First-principles data

Task: estimate the HSE06 result for BaSn2O3 (space group C2/c) (+2.25% shear strain between [001] and [010]).
Answer: calculated minimum direct band gap 2.223 eV

Task: estimate the AK13 result for Ca$_3$HgZn$_2$Te$_6$ (space group P3m1).
Answer: m$_e$* 0.25 m₀

Task: estimate the optB88-vdW result for BaPtZn$_2$Ge (space group I4mm).
Answer: electronic DOS in a window of about ±0.2 eV centered on the Fermi energy 0.430 states/eV per atom

Task: estimate the GAM result for V2W3 (space group R-3m).
Answer: volume per atom 14.9 Å3/atom

Task: estimate the r2SCAN-L result for Ga$_2$SeS (space group R3m).
Answer: calculated minimum direct band gap 1.605 eV

Q: What does r2SCAN give for KBaSb (space group F$\bar{4}$3m) (remark: doubtful)?
A: The directionally averaged hole effective mass (harmonic mean) is 1.188 m₀.

Q: What does WC give for Hf2Nb3Pt (space group R-3m) (remark: doubtful: it includes the strain energy of another functional's geometry)?
A: The formation energy per atom is -0.35 eV per atom.

Task: estimate the r2SCAN+D3(BJ)-ATM+SOC result for Ba$_4$TeSe$_3$ (space group R$\bar{3}$m).
Answer: formation energy per atom -2.33 eV per atom

Task: estimate the DD-RSH-CAM result for wurtzite boron arsenide (pressure: 4 GPa).
Answer: calculated minimum direct band gap 3.127 eV
When BAs (F-43m) at ambient pressure is measured, the smallest direct gap is 4.12 eV (298 K, ellipsometry).

Task: estimate the PBEsol result for Hf$_3$ZrN$_4$ (space group Pmm2).
Answer: θ$_D$ from elastic constants 539.9 K

Q: What does LDA give for CoNiW$_2$P$_4$ (space group P$\bar{3}$m1)?
A: The electronic DOS in a window of about ±0.2 eV centered on the Fermi energy is 0.309 states/eV per atom.

Task: estimate the r2SCAN+D3(BJ)-ATM result for Hg$_6$S$_5$Se (space group R3m).
Answer: calculated bandgap 0.00 eV